First-principles data

compound & system & theory & remark & result \\
\hline
hydrogen-terminated germanium (111) with one Ge-H bond per top-layer atom & etch step (*Ge)SiHF2 + HCl(g) → *GeH + SiHClF2(g) (HCl breaking the last Si-Ge back bond), 1.25 nm² surface cell & rev-vdW-DF2//r2SCAN+rVV10 & r2SCAN+rVV10 missed its lab check on barriers & activation barrier (from the adsorbed state) 1.19 eV; transition-state energy (relative to the separated reactants) 1.00 eV; reverse barrier (from the adsorbed products) 1.79 eV \\
arsenic incorporated substitutionally at one lattice site 1.9 Å into ferromagnetic cobalt from its (0001) surface & - & BEEF-vdW on rescaled rev-vdW-DF2 geometries & the same calculation in rev-vdW-DF2 missed its lab check on pure metals & substitution energy (As taken from gaseous AsH3 minus 3/2 H2, Co returned to ferromagnetic solid Co) -0.38 eV; segregation energy (from the like site 4.0 Å deep, negative if this site is favored) 0.24 eV \\
the reaction CH3NH2* → CH3NH* + H* on Al-terminated RuAl(100) & - & RPBE//rev-vdW-DF2 & not checked against measurements; the program warned about an electronic state & reaction energy (each species adsorbed separately) -0.25 eV \\
amorphous oxide with a metal composition of In:Ga:Zn = 1:3:6 & O atom (neighbours Ga at 1.80 Å (which has 3 O), Ga at 1.89 Å (4 O), Zn at 2.13 Å (4 O); 2.6 Å from the defect) at an O vacancy (charge +1; the missing O was bonded to 1 Ga and 3 Zn; nearest metals Ga at 1.8 Å, Zn at 1.9 Å, Zn at 2.1 Å, Zn at 2.6 Å and Ga at 3.1 Å) & LAK on r2SCAN geometries & not checked against measurements; a learned potential made the glass; this form is never the stable one in HSE06 & isotropic ¹⁷O hyperfine coupling -98.0 MHz; principal ¹⁷O hyperfine value (smallest in size) -83.0 MHz; principal ¹⁷O hyperfine value (middle in size) -83.0 MHz; principal ¹⁷O hyperfine value (largest in size) -128 MHz \\